Calculated properties

Q: What does SG4 give for Au4PdY in R3m, no. 160?
A: The cell volume per atom is 18.4 Å3/atom.